| Crystal | Symmetry | System | Theory | Remark | Result | expt. |
|---|---|---|---|---|---|---|
| BaCaAg2As2 | No. 164 | +2% biaxial strain in the (11-20) plane | LDA+SOC | - | volume per atom 23.6 Å3/atom | - |
| Ca3WO6 | No. 12 | - | LDA | - | calculated direct band gap 3.104 eV | - |
| ZrNiP | No. 194 | - | SCAN | - | volume per atom 14.6 Å3/atom | - |
| IrPdHf2 | No. 225 | - | PBEsol | - | electronic DOS in a window of about ±0.2 eV centered on the Fermi energy 0.768 states/eV per atom; average band velocity magnitude at EF 4.922 10⁵ m/s; direction-averaged Drude plasma frequency 5.507 eV; direction-averaged ρλ 8.485 10⁻¹⁶ Ω m² | - |
| Cd2ZnO3 | No. 9 | - | evGW0@r2SCAN | - | calculated direct band gap 0.624 eV | - |
| CsScTe2 | No. 160 | - | r2SCAN | doubtful | mh* (harmonic average over directions) 0.369 m_0 | - |
| YNiHgGe2 | No. 119 | +0.75% biaxial strain in the (001) plane | HISS | - | calculated energy gap 0.00 eV | - |
| SrCuP | No. 216 | - | HSE06 | - | calculated energy gap 1.36 eV | - |
| Sr2P2O7 | No. 12 | +1.12% shear strain between [001] and [010] | HSE06+BSE | - | binding energy E_bind of the lowest momentum-direct exciton 0.962 eV; spectral position of the lowest-energy bright exciton 6.033 eV; refractive index at 589 nm including excitonic effects 1.701 | - |
| KRb3Ag4Se4 | I4mm | +1.8% shear strain between [001] and [110] | vdW-DF-C09 | - | calculated direct band gap 0.475 eV | - |
| HgGaAlSeTe3 | No. 1 | - | PBEsol+D3(BJ) | - | mh* (harmonic average over directions) 0.285 m_0 | - |
| Ta2BeCo3 | No. 166 | - | MACE-MPA-0 (machine-learned potential) | - | volume per atom 12.2 Å3/atom | - |
| ZnTe | F-43m | +3% shear strain between [110] and [001] | r2SCAN | - | low-frequency dielectric constant 10.5 | unstrained ZnTe (cubic, F-43m): static permittivity 10.4 (300 K) |
| rock-salt BaO | No. 225 | +0.5% biaxial strain in the (001) plane | LDA | - | calculated energy gap 1.68 eV | unstrained BaO (Fm-3m): band gap 3.8 eV |
| InGaAl2N4 | P-42m | - | r2SCAN | - | cell length a 4.558 Å; unit cell dimension c 4.558 Å; density 5.165 g/cm^3; mean nearest-neighbor separation 1.944 Å; minimum first-shell coordination distance d_min of In 2.115 Å; maximum distance from In to its first-shell neighbors 2.115 Å | - |
| GaAl3BAs5 | R3m | +0.75% biaxial strain in the (0001) plane | MVS | - | calculated direct band gap 0.794 eV | - |